Computed values

compound; symmetry; system; method; remark; result
interstitial F in amorphous In-Zn oxide (In:Zn = 1:3); -; Fermi level at the conduction band minimum, against ½F2; HISS; "a learned potential made the glass; not checked against measurements"; formation energy spread (1σ) over sites at charge -1 0.23 eV
Ru_1 on Ni(111); -; -; r²SCAN+rVV10; this method missed its lab check on metal adatoms; E_ad, free-atom reference (negative for exothermic adsorption) -4.623 eV
an isolated pair of neutral Na and Fe atoms; -; lowest electronic state found, relative to the separate atoms; scalar-relativistic Hartree-Fock; not checked against measurements; "interaction energy at a separation of 0.15 Å 9833.0 eV; interaction energy at a separation of 0.2 Å 5591.7 eV; interaction energy at a separation of 0.25 Å 3514.3 eV; interaction energy at a separation of 0.3 Å 2382.9 eV; interaction energy at a separation of 0.35 Å 1625.6 eV; interaction energy at a separation of 0.4 Å 1118.1 eV"
beta-Si3N4; -; magnesium-vacancy pair (MgSi–VN), N sublattice position coordinated by 3 Si atoms, mean separation 1.73 Å, total spin magnetization 0 μB (charge state +1), 1 μB (charge state 0); HSE06; "one charge is never the lowest (negative U); from an extrapolated curve; such barriers missed their lab check, and real ones can be far lower"; classical activation energy for electron capture at charge +1, from the CC diagram 0.53 eV
Hf0.5Zr0.5O2 in the polar orthorhombic Pca2_1 structure with Gd replacing 6.25% and Ga replacing 6.25% of the cations, charge-balanced by vacancies on 3.12% of the O sites; -; σ = 0, Hf14Zr14Gd2Ga2O62 SQS (one configuration), monodomain, direction 1 = longest axis, direction 3 = +P defined from the fluorite structure; r²SCAN+rVV10; not checked against measurements; "elastic stiffness coefficient c11 (Voigt notation) 349 GPa; elastic stiffness coefficient c22 (Voigt notation) 386 GPa; elastic stiffness coefficient c33 (Voigt notation) 380 GPa; elastic stiffness coefficient c23 (Voigt notation) 132 GPa; elastic stiffness coefficient c13 (Voigt notation) 118 GPa; elastic stiffness coefficient c12 (Voigt notation) 143 GPa"
InGaZnO4; P2/m; interstitial F, with its cations ordered, in its lowest form at each charge; HSE06; "the same atoms are lower as another defect; the supercell may bias an open shell's anisotropy; not checked against measurements"; "lowest principal elastic dipole moment at charge +1 and E_F = E_v (positive sign: defect expands the lattice) 11.5 eV; elastic dipole tensor, middle principal component, q = +1, E_F at VBM, positive if the defect expands the lattice 14.4 eV; maximum principal elastic dipole, charge +1, E_F − E_VBM = 0 (positive for expansion) 18.0 eV"
Ru; Fm-3m, #225; Sc_Ru at the (111) CTB; r2SCAN; "not checked against measurements; the reference site may not be converged"; "ΔE_seg (site adjacent to the fault plane, nearest position, negative = segregation favored) 0.217 eV; minimum segregation energy among sites near the fault, negative if attractive -0.122 eV"
regular Al-O bond near the interface of Al2O3 on Ga-terminated GaAs(001); -; 1.2 Å into the amorphous Al2O3 from interface 1, the upper cation-terminated (001) face of GaAs against Al2O3, total charge 0, reaction: Al-O + H2O → Al-OH + H-O; r2SCAN; "one path at one site in one model; not checked against measurements"; "activation barrier in the forward direction 1.03 eV; energy of the transition state relative to the final state 0.09 eV; energy change of the reaction (products minus reactants) 0.94 eV"
bare Pt(111) surface; -; "reaction Ru(dmbd)(CO)3 → Ru(dmbd)(CO)2* + CO* (dissociative adsorption; dmbd = 2,3-dimethylbutadiene), 1.07 nm² surface cell"; r²SCAN+rVV10; its electronic state is in doubt; "zero-point vibrational energy (ZPVE) correction to the barrier height, measured from the adsorbed state -0.02 eV; zero-point energy correction to the transition-state energy relative to the separated reactants -0.03 eV; zero-point vibrational energy (ZPVE) correction to the adsorption energy of the reactant before it reacts -0.02 eV; change in zero-point energy from the separated reactants to the product -0.03 eV"
reaction SiOCH(CH3)2* → CH3CH(CH3)O* + Si* on Si-terminated C49-TiSi2(021) (axes a < c < b); -; -; optB88-vdW//rev-vdW-DF2; the same calculation in rev-vdW-DF2 missed its lab check; activation barrier relative to the adsorbed reactant 0.91 eV
CH3OH* → CH3* + OH* on CO-precovered Rh(111) (9.9 CO/nm²); -; surface cell area 1.01 nm²; RPBE//rev-vdW-DF2; not checked against measurements; reaction energy with each species adsorbed separately 1.02 eV
bare Al(111) surface; -; O atom (bonded to 2 O, and to Al of the surface) of intact adsorbed O3, surface concentration Γ = 0.91 nm⁻²; r²SCAN ΔSCF on r²SCAN+rVV10 geometries; "not checked against measurements; at best metastable, as a reacted form is lower"; "core-level O 1s binding-energy shift (relative to O bonded to 2 O in gaseous O3, after adding the adsorbate-free surface's work function) -9.76 eV; initial-state part of the O 1s shift (relative to O bonded to 2 O in gaseous O3, after adding the adsorbate-free surface's work function) -4.31 eV; final-state (screening) part of the O 1s shift (relative to O bonded to 2 O in gaseous O3, after adding the adsorbate-free surface's work function) -5.45 eV"